compound	symmetry	case	functional	remark	orientationally averaged effective hole mass (harmonic average) [mₑ]
SrCaZr3O8	Cm	-	DFT (PBEsol)	doubtful	2.068
CsRbH2Cl4	I422	at 0.5 GPa	DFT-LDA	doubtful	1.385
AsSe2	C2	-	rev-vdW-DF2	doubtful: it relaxed to a cell whose proportions differ from the given one's by over 8%	0.201
BaSrZr3O8	Cm	-	DFT-LDA	doubtful	3.024